Crystal; Symmetry; Case; Method; Remark; Result
rhombohedral ordered PbS₀.₇₅Se₀.₂₅(101̄0) surface; No. 166; film thickness 4.9 Å; DFT (PBE); -; ionization potential 4.75 eV
trigonal germanium nitride; No. 159; neutral vacant N site (site 2 of 4), 28-atom supercell; r2SCAN meta-GGA; -; "total spin moment ms of the cell 1 μ_B; maximum atom-resolved spin moment 0.051 μ_B"
monoclinic ordered In₂S₂.₅Se₀.₅; No. 5; neutral Se-on-S antisite (site 3 of 3), 40-atom supercell, referenced to the pure elements; DFT (PBE); doubtful: it includes the strain energy of another functional's geometry; formation enthalpy 0.27 eV
tetragonal Zr₂Ni(101) surface; No. 140; film thickness 8.0 Å; DFT (PBEsol); -; specific surface energy 1.97 J/m²